DFT results

1. (101) surface of α-cristobalite SiO₂ with 4.9 Q³ silanols/nm², band of the torsion of OH bonded to Si (one mode per cell) at the reacting site before the step O-HfCl3* + H2Se → O-HfCl2(SeH)* + HCl (earlier: HfCl4 binds at O-H and loses Cl as HCl), simulation cell of 1.6 nm²: r²SCAN+rVV10 (remark: not checked against measurements) out-of-plane IR intensity per cell 3.5 km/mol